Relaxed structures from a DFT study of the reaction GaMe3 → GaMe2* + Me* (dissociative adsorption) on bare Ta(110)

They can include metastable forms and reference structures, such as a clean host or a free molecule. Learned potentials proposed many of the starting structures, and made any amorphous part.

A slab (C3GaH9Ta64), relaxed in r2SCAN+rVV10 with the first 32 atoms held:
77
Lattice="11.4097 0 0 -3.8032 10.7572 0 0 0 25" pbc="T T F"
Ta 0.951 1.345 6
Ta 3.803 1.345 6
Ta 6.656 1.345 6
Ta 9.508 1.345 6
Ta 0 4.034 6
Ta 2.852 4.034 6
Ta 5.705 4.034 6
Ta 8.557 4.034 6
Ta -0.951 6.723 6
Ta 1.902 6.723 6
Ta 4.754 6.723 6
Ta 7.606 6.723 6
Ta -1.902 9.412 6
Ta 0.951 9.412 6
Ta 3.803 9.412 6
Ta 6.656 9.412 6
Ta 0 0 8.329
Ta 2.852 0 8.329
Ta 5.705 0 8.329
Ta 8.557 0 8.329
Ta -0.951 2.689 8.329
Ta 1.902 2.689 8.329
Ta 4.754 2.689 8.329
Ta 7.606 2.689 8.329
Ta -1.902 5.379 8.329
Ta 0.951 5.379 8.329
Ta 3.803 5.379 8.329
Ta 6.656 5.379 8.329
Ta -2.852 8.068 8.329
Ta 0 8.068 8.329
Ta 2.852 8.068 8.329
Ta 5.705 8.068 8.329
Ta 0.955 1.348 10.636
Ta 3.804 1.333 10.648
Ta 9.513 1.347 10.632
Ta 6.653 1.352 10.641
Ta 0.001 4.024 10.611
Ta 8.553 4.036 10.645
Ta -0.938 6.718 10.646
Ta -1.9 9.407 10.649
Ta 6.654 9.418 10.632
Ta 2.851 4.035 10.658
Ta 5.702 4.034 10.661
Ta 1.916 6.719 10.675
Ta 4.736 6.714 10.676
Ta 7.596 6.727 10.651
Ta 0.953 9.404 10.656
Ta 3.803 9.404 10.674
Ta 8.571 0.011 12.85
Ta 5.664 8.071 12.826
Ta 0 0.001 12.877
Ta 2.815 0.004 12.896
Ta 5.684 0.016 12.856
Ta -0.932 2.693 12.875
Ta 1.907 2.691 12.876
Ta 4.778 2.653 12.874
Ta 7.648 2.668 12.895
Ta 6.717 5.344 12.875
Ta 0.933 5.355 12.86
Ta 9.503 5.374 12.89
Ta -0.019 8.063 12.887
Ta 8.545 8.065 12.889
Ta 3.78 5.342 13.159
Ta 2.829 8.087 13.206
H 4.882 4.833 14.882
H 2.902 9.303 14.946
Ga 2.139 6.317 15.189
C 4.038 5.305 15.492
C 2.782 8.343 15.542
H 3.683 4.481 16.113
H 4.559 6.035 16.115
H 3.709 8.281 16.116
H 1.959 8.582 16.218
H 0.891 4.817 16.827
C 1.176 5.869 16.841
H 0.273 6.474 16.922
H 1.811 6.056 17.71

A slab (C3GaH9Ta64), relaxed in r2SCAN+rVV10 with the first 32 atoms held:
77
Lattice="11.4097 0 0 -3.8032 10.7572 0 0 0 25" pbc="T T F"
Ta 0.951 1.345 6
Ta 3.803 1.345 6
Ta 6.656 1.345 6
Ta 9.508 1.345 6
Ta 0 4.034 6
Ta 2.852 4.034 6
Ta 5.705 4.034 6
Ta 8.557 4.034 6
Ta -0.951 6.723 6
Ta 1.902 6.723 6
Ta 4.754 6.723 6
Ta 7.606 6.723 6
Ta -1.902 9.412 6
Ta 0.951 9.412 6
Ta 3.803 9.412 6
Ta 6.656 9.412 6
Ta 0 0 8.329
Ta 2.852 0 8.329
Ta 5.705 0 8.329
Ta 8.557 0 8.329
Ta -0.951 2.689 8.329
Ta 1.902 2.689 8.329
Ta 4.754 2.689 8.329
Ta 7.606 2.689 8.329
Ta -1.902 5.379 8.329
Ta 0.951 5.379 8.329
Ta 3.803 5.379 8.329
Ta 6.656 5.379 8.329
Ta -2.852 8.068 8.329
Ta 0 8.068 8.329
Ta 2.852 8.068 8.329
Ta 5.705 8.068 8.329
Ta 0.954 1.338 10.636
Ta 6.663 1.342 10.639
Ta 9.51 1.343 10.632
Ta 8.562 4.028 10.639
Ta -0.955 6.709 10.633
Ta -1.897 9.409 10.647
Ta 0.963 9.421 10.634
Ta 6.663 9.412 10.637
Ta 3.808 1.346 10.659
Ta 0.004 4.042 10.656
Ta 2.842 4.034 10.651
Ta 5.694 4.042 10.65
Ta 1.888 6.732 10.705
Ta 4.75 6.732 10.652
Ta 7.606 6.718 10.66
Ta 3.798 9.406 10.657
Ta -0.949 2.699 12.845
Ta 3.814 5.37 12.83
Ta -0.007 8.073 12.844
Ta 4.746 10.751 12.846
Ta -0.001 0.001 12.894
Ta 2.823 0.018 12.894
Ta 1.929 2.646 12.869
Ta 4.8 2.679 12.898
Ta 7.618 2.681 12.894
Ta 6.678 5.338 12.899
Ta -1.897 5.383 12.87
Ta 5.754 8.056 12.869
Ta 8.531 8.09 12.894
Ta 1.898 10.748 12.871
Ta 0.927 5.382 13.182
Ta 2.841 8.088 13.187
H 1.378 4.198 14.933
H 4.108 8.053 14.94
Ga 1.107 7.276 15.215
C 1.177 5.137 15.528
C 3.15 7.932 15.527
H 0.269 4.93 16.097
H 3.041 8.856 16.097
H 2.028 5.16 16.213
H 3.405 7.12 16.214
H -0.76 7.515 16.936
C 0.267 7.877 16.889
H 0.257 8.966 16.925
H 0.818 7.497 17.751

A slab (C3GaH9Ta64), relaxed in r2SCAN+rVV10 with the first 32 atoms held:
77
Lattice="11.4097 0 0 -3.8032 10.7572 0 0 0 25" pbc="T T F"
Ta 0.951 1.345 6
Ta 3.803 1.345 6
Ta 6.656 1.345 6
Ta 9.508 1.345 6
Ta 0 4.034 6
Ta 2.852 4.034 6
Ta 5.705 4.034 6
Ta 8.557 4.034 6
Ta -0.951 6.723 6
Ta 1.902 6.723 6
Ta 4.754 6.723 6
Ta 7.606 6.723 6
Ta -1.902 9.412 6
Ta 0.951 9.412 6
Ta 3.803 9.412 6
Ta 6.656 9.412 6
Ta 0 0 8.329
Ta 2.852 0 8.329
Ta 5.705 0 8.329
Ta 8.557 0 8.329
Ta -0.951 2.689 8.329
Ta 1.902 2.689 8.329
Ta 4.754 2.689 8.329
Ta 7.606 2.689 8.329
Ta -1.902 5.379 8.329
Ta 0.951 5.379 8.329
Ta 3.803 5.379 8.329
Ta 6.656 5.379 8.329
Ta -2.852 8.068 8.329
Ta 0 8.068 8.329
Ta 2.852 8.068 8.329
Ta 5.705 8.068 8.329
Ta 0.962 1.338 10.65
Ta 9.503 1.35 10.639
Ta -0.007 4.037 10.639
Ta 5.702 4.04 10.636
Ta 8.556 4.035 10.631
Ta 1.89 6.714 10.632
Ta 4.75 6.726 10.647
Ta 7.6 6.724 10.637
Ta 3.808 9.427 10.632
Ta 3.812 1.342 10.652
Ta 6.652 1.336 10.657
Ta 2.848 4.032 10.659
Ta -0.944 6.73 10.658
Ta -1.898 9.405 10.654
Ta 0.965 9.402 10.702
Ta 6.657 9.417 10.659
Ta 2.836 0.01 12.835
Ta 7.608 2.679 12.846
Ta -1.891 5.383 12.843
Ta 2.861 8.064 12.842
Ta 11.391 0.041 12.898
Ta 1.857 2.698 12.9
Ta 4.728 2.733 12.866
Ta 10.448 2.696 12.891
Ta 0.955 5.388 12.87
Ta 3.834 5.36 12.893
Ta 6.657 5.378 12.894
Ta 5.731 8.044 12.893
Ta 8.508 8.08 12.869
Ta 4.749 10.751 12.871
Ta 0.009 8.044 13.19
Ta 1.927 10.753 13.173
H 5.247 1.177 14.918
H -1.248 8.026 14.941
Ga 1.749 8.867 15.211
C 5.459 0.245 15.522
C -0.294 8.193 15.524
H 6.363 0.468 16.091
H -0.155 7.282 16.107
H 4.607 0.218 16.205
H -0.571 9.008 16.197
H 2.614 7.188 16.925
C 2.581 8.278 16.891
H 3.601 8.66 16.948
H 2.014 8.645 17.749

A slab (C3GaH9Ta64), relaxed in r2SCAN+rVV10 with the first 32 atoms held:
77
Lattice="11.4097 0 0 -3.8032 10.7572 0 0 0 25" pbc="T T F"
Ta 0.951 1.345 6
Ta 3.803 1.345 6
Ta 6.656 1.345 6
Ta 9.508 1.345 6
Ta 0 4.034 6
Ta 2.852 4.034 6
Ta 5.705 4.034 6
Ta 8.557 4.034 6
Ta -0.951 6.723 6
Ta 1.902 6.723 6
Ta 4.754 6.723 6
Ta 7.606 6.723 6
Ta -1.902 9.412 6
Ta 0.951 9.412 6
Ta 3.803 9.412 6
Ta 6.656 9.412 6
Ta 0 0 8.329
Ta 2.852 0 8.329
Ta 5.705 0 8.329
Ta 8.557 0 8.329
Ta -0.951 2.689 8.329
Ta 1.902 2.689 8.329
Ta 4.754 2.689 8.329
Ta 7.606 2.689 8.329
Ta -1.902 5.379 8.329
Ta 0.951 5.379 8.329
Ta 3.803 5.379 8.329
Ta 6.656 5.379 8.329
Ta -2.852 8.068 8.329
Ta 0 8.068 8.329
Ta 2.852 8.068 8.329
Ta 5.705 8.068 8.329
Ta 0.954 1.342 10.644
Ta 3.811 1.336 10.65
Ta 6.662 1.343 10.631
Ta 9.509 1.351 10.632
Ta -0.01 4.032 10.61
Ta 2.842 4.044 10.645
Ta 5.7 4.032 10.648
Ta 8.559 4.04 10.635
Ta 7.595 6.721 10.65
Ta 6.663 9.412 10.642
Ta -0.95 6.721 10.658
Ta 1.893 6.735 10.673
Ta 4.746 6.722 10.656
Ta -1.9 9.41 10.661
Ta 0.947 9.392 10.674
Ta 3.794 9.409 10.673
Ta 8.561 0.017 12.849
Ta 1.918 10.717 12.825
Ta 2.8 0.047 12.874
Ta 11.374 0.034 12.895
Ta -0.954 2.71 12.875
Ta 1.9 2.684 12.888
Ta 4.757 2.671 12.887
Ta 7.609 2.691 12.876
Ta 6.67 5.343 12.897
Ta 0.935 5.354 12.857
Ta 3.807 5.355 12.885
Ta 9.506 5.382 12.878
Ta 5.725 8.052 12.857
Ta 8.514 8.08 12.872
Ta -0.029 8.032 13.156
Ta 2.873 8.049 13.203
H 3.997 8.512 14.946
H -0.877 8.896 14.877
Ga 1.429 6.815 15.188
C 3.127 8.092 15.542
C -0.156 8.26 15.493
H -0.817 7.65 16.111
H 0.354 8.996 16.117
H 2.764 8.953 16.108
H 3.619 7.398 16.225
H 0.43 5.109 16.795
C 1.322 5.735 16.826
H 2.197 5.091 16.908
H 1.273 6.386 17.701

A slab (C3GaH9Ta64), relaxed in r2SCAN+rVV10 with the first 32 atoms held:
77
Lattice="11.4097 0 0 -3.8032 10.7572 0 0 0 25" pbc="T T F"
Ta 0.951 1.345 6
Ta 3.803 1.345 6
Ta 6.656 1.345 6
Ta 9.508 1.345 6
Ta 0 4.034 6
Ta 2.852 4.034 6
Ta 5.705 4.034 6
Ta 8.557 4.034 6
Ta -0.951 6.723 6
Ta 1.902 6.723 6
Ta 4.754 6.723 6
Ta 7.606 6.723 6
Ta -1.902 9.412 6
Ta 0.951 9.412 6
Ta 3.803 9.412 6
Ta 6.656 9.412 6
Ta 0 0 8.329
Ta 2.852 0 8.329
Ta 5.705 0 8.329
Ta 8.557 0 8.329
Ta -0.951 2.689 8.329
Ta 1.902 2.689 8.329
Ta 4.754 2.689 8.329
Ta 7.606 2.689 8.329
Ta -1.902 5.379 8.329
Ta 0.951 5.379 8.329
Ta 3.803 5.379 8.329
Ta 6.656 5.379 8.329
Ta -2.852 8.068 8.329
Ta 0 8.068 8.329
Ta 2.852 8.068 8.329
Ta 5.705 8.068 8.329
Ta 9.513 1.344 10.627
Ta 0.006 4.032 10.632
Ta 2.856 4.024 10.647
Ta 5.702 4.04 10.639
Ta 8.563 4.038 10.635
Ta -0.957 6.719 10.611
Ta 7.6 6.73 10.641
Ta -1.906 9.411 10.642
Ta 0.955 1.341 10.652
Ta 3.804 1.342 10.653
Ta 6.648 1.339 10.675
Ta 1.893 6.726 10.651
Ta 4.748 6.728 10.673
Ta 0.94 9.42 10.685
Ta 3.792 9.413 10.661
Ta 6.65 9.418 10.65
Ta 8.555 0.006 12.838
Ta 7.614 2.687 12.849
Ta -0.947 2.685 12.877
Ta 1.891 2.716 12.894
Ta 4.743 2.714 12.857
Ta 6.714 5.349 12.864
Ta -1.871 5.384 12.877
Ta 0.941 5.367 12.88
Ta 3.813 5.388 12.933
Ta -0.046 8.041 12.883
Ta 5.705 8.036 12.94
Ta 2.779 8.103 12.949
Ta 8.523 8.078 12.891
Ta -0.968 10.74 12.899
Ta 7.582 10.752 12.901
Ta 5.673 0.018 13.218
C 4.194 7.116 14.618
H 6.457 0.87 15.05
H 4.118 6.118 15.106
H 5.129 7.523 15.075
H 3.383 7.706 15.111
Ga 0.73 9.301 15.109
C 5.817 0.141 15.621
H 5.173 0.772 16.236
H 2.725 10.377 16.266
H -0.45 7.758 16.768
C 0.209 8.618 16.873
H 1.097 8.322 17.437
H -0.311 9.402 17.426

A slab (C3GaH9Ta64), relaxed in r2SCAN+rVV10 with the first 32 atoms held:
77
Lattice="11.4097 0 0 -3.8032 10.7572 0 0 0 25" pbc="T T F"
Ta 0.951 1.345 6
Ta 3.803 1.345 6
Ta 6.656 1.345 6
Ta 9.508 1.345 6
Ta 0 4.034 6
Ta 2.852 4.034 6
Ta 5.705 4.034 6
Ta 8.557 4.034 6
Ta -0.951 6.723 6
Ta 1.902 6.723 6
Ta 4.754 6.723 6
Ta 7.606 6.723 6
Ta -1.902 9.412 6
Ta 0.951 9.412 6
Ta 3.803 9.412 6
Ta 6.656 9.412 6
Ta 0 0 8.329
Ta 2.852 0 8.329
Ta 5.705 0 8.329
Ta 8.557 0 8.329
Ta -0.951 2.689 8.329
Ta 1.902 2.689 8.329
Ta 4.754 2.689 8.329
Ta 7.606 2.689 8.329
Ta -1.902 5.379 8.329
Ta 0.951 5.379 8.329
Ta 3.803 5.379 8.329
Ta 6.656 5.379 8.329
Ta -2.852 8.068 8.329
Ta 0 8.068 8.329
Ta 2.852 8.068 8.329
Ta 5.705 8.068 8.329
Ta 3.812 1.342 10.642
Ta 0.953 1.352 10.634
Ta 9.506 1.35 10.626
Ta -0.004 4.04 10.633
Ta 2.85 4.027 10.611
Ta 5.705 4.028 10.641
Ta -0.961 6.724 10.648
Ta -1.895 9.413 10.64
Ta 6.663 1.341 10.65
Ta 8.554 4.037 10.655
Ta 1.907 6.716 10.651
Ta 4.765 6.717 10.685
Ta 7.605 6.722 10.655
Ta 0.956 9.409 10.672
Ta 3.808 9.403 10.662
Ta 6.653 9.404 10.674
Ta 11.403 0.006 12.848
Ta 4.759 10.756 12.838
Ta 2.803 0.048 12.863
Ta 1.899 2.723 12.876
Ta 4.777 2.661 12.893
Ta 7.611 2.666 12.9
Ta 10.457 2.691 12.875
Ta 3.795 5.324 12.881
Ta -1.871 5.38 12.896
Ta 0.947 5.369 12.88
Ta 6.649 5.356 12.899
Ta 2.911 8.014 12.948
Ta -2.828 8.065 12.858
Ta 0.002 8.081 12.933
Ta 1.868 10.748 12.939
Ta 5.732 8.045 13.217
C 1.506 9.017 14.614
Ga 4.701 6.494 15.107
H 2.335 8.447 15.103
H 0.593 8.611 15.106
H 6.287 9.052 15.052
H 1.579 10.033 15.074
C 5.814 8.207 15.625
H 6.626 7.797 16.228
H 5.099 8.71 16.281
H 3.578 4.888 16.743
C 4.168 5.795 16.862
H 3.576 6.541 17.395
H 5.059 5.569 17.451

A slab (C3GaH9Ta64), relaxed in r2SCAN+rVV10 with the first 32 atoms held:
77
Lattice="11.4097 0 0 -3.8032 10.7572 0 0 0 25" pbc="T T F"
Ta 0.951 1.345 6
Ta 3.803 1.345 6
Ta 6.656 1.345 6
Ta 9.508 1.345 6
Ta 0 4.034 6
Ta 2.852 4.034 6
Ta 5.705 4.034 6
Ta 8.557 4.034 6
Ta -0.951 6.723 6
Ta 1.902 6.723 6
Ta 4.754 6.723 6
Ta 7.606 6.723 6
Ta -1.902 9.412 6
Ta 0.951 9.412 6
Ta 3.803 9.412 6
Ta 6.656 9.412 6
Ta 0 0 8.329
Ta 2.852 0 8.329
Ta 5.705 0 8.329
Ta 8.557 0 8.329
Ta -0.951 2.689 8.329
Ta 1.902 2.689 8.329
Ta 4.754 2.689 8.329
Ta 7.606 2.689 8.329
Ta -1.902 5.379 8.329
Ta 0.951 5.379 8.329
Ta 3.803 5.379 8.329
Ta 6.656 5.379 8.329
Ta -2.852 8.068 8.329
Ta 0 8.068 8.329
Ta 2.852 8.068 8.329
Ta 5.705 8.068 8.329
Ta 3.812 1.341 10.642
Ta 9.507 1.349 10.627
Ta 0.953 1.352 10.634
Ta -0.004 4.04 10.632
Ta 2.851 4.027 10.611
Ta 5.705 4.028 10.642
Ta -0.961 6.724 10.647
Ta -1.895 9.413 10.64
Ta 6.664 1.341 10.651
Ta 8.553 4.037 10.655
Ta 1.907 6.717 10.651
Ta 4.766 6.717 10.686
Ta 7.605 6.722 10.654
Ta 0.956 9.409 10.672
Ta 3.808 9.403 10.662
Ta 6.653 9.404 10.674
Ta 8.564 -0.001 12.838
Ta 11.404 0.006 12.848
Ta 2.803 0.048 12.863
Ta 1.899 2.724 12.875
Ta 4.778 2.662 12.892
Ta 7.612 2.665 12.901
Ta 10.456 2.691 12.875
Ta 3.793 5.326 12.882
Ta -1.87 5.38 12.896
Ta 0.947 5.37 12.877
Ta 6.651 5.356 12.897
Ta 2.912 8.013 12.949
Ta -2.826 8.064 12.856
Ta 0.005 8.081 12.934
Ta 1.868 10.747 12.938
Ta 5.732 8.048 13.218
C 1.509 9.017 14.615
H 6.247 9.08 15.046
Ga 4.736 6.472 15.107
H 2.341 8.446 15.099
H 0.599 8.609 15.111
H 1.583 10.033 15.075
C 5.794 8.224 15.621
H 6.616 7.844 16.231
H 5.061 8.707 16.271
H 3.7 4.821 16.756
C 4.26 5.748 16.868
H 5.17 5.55 17.437
H 3.653 6.469 17.417

A slab (C3GaH9Ta64), relaxed in r2SCAN+rVV10 with the first 32 atoms held:
77
Lattice="11.4097 0 0 -3.8032 10.7572 0 0 0 25" pbc="T T F"
Ta 0.951 1.345 6
Ta 3.803 1.345 6
Ta 6.656 1.345 6
Ta 9.508 1.345 6
Ta 0 4.034 6
Ta 2.852 4.034 6
Ta 5.705 4.034 6
Ta 8.557 4.034 6
Ta -0.951 6.723 6
Ta 1.902 6.723 6
Ta 4.754 6.723 6
Ta 7.606 6.723 6
Ta -1.902 9.412 6
Ta 0.951 9.412 6
Ta 3.803 9.412 6
Ta 6.656 9.412 6
Ta 0 0 8.329
Ta 2.852 0 8.329
Ta 5.705 0 8.329
Ta 8.557 0 8.329
Ta -0.951 2.689 8.329
Ta 1.902 2.689 8.329
Ta 4.754 2.689 8.329
Ta 7.606 2.689 8.329
Ta -1.902 5.379 8.329
Ta 0.951 5.379 8.329
Ta 3.803 5.379 8.329
Ta 6.656 5.379 8.329
Ta -2.852 8.068 8.329
Ta 0 8.068 8.329
Ta 2.852 8.068 8.329
Ta 5.705 8.068 8.329
Ta 0.96 1.34 10.642
Ta 6.654 1.349 10.627
Ta 9.511 1.352 10.634
Ta -0.002 4.027 10.612
Ta 2.854 4.029 10.641
Ta 8.554 4.04 10.632
Ta 7.597 6.724 10.648
Ta 6.663 9.412 10.64
Ta 3.812 1.34 10.65
Ta 5.701 4.037 10.654
Ta -0.945 6.716 10.652
Ta 1.913 6.717 10.685
Ta 4.753 6.722 10.655
Ta -1.895 9.408 10.673
Ta 0.956 9.401 10.662
Ta 3.801 9.404 10.675
Ta 8.55 0.007 12.848
Ta 1.907 10.755 12.838
Ta 11.361 0.045 12.863
Ta -0.953 2.722 12.876
Ta 1.924 2.661 12.89
Ta 4.758 2.665 12.901
Ta 7.605 2.691 12.875
Ta 0.943 5.326 12.882
Ta 3.798 5.356 12.897
Ta 6.69 5.38 12.896
Ta 9.504 5.366 12.88
Ta 0.059 8.014 12.95
Ta -2.848 8.079 12.934
Ta 5.734 8.066 12.857
Ta -0.982 10.747 12.941
Ta 2.881 8.045 13.218
C -1.348 9.018 14.617
Ga 1.861 6.488 15.108
H -0.519 8.452 15.109
H -2.262 8.61 15.107
H 3.513 9.007 15.055
H -1.279 10.035 15.075
C 2.983 8.195 15.626
H 3.762 7.759 16.254
H 2.275 8.737 16.259
H 0.725 4.892 16.744
C 1.349 5.776 16.862
H 2.249 5.506 17.42
H 0.8 6.531 17.428
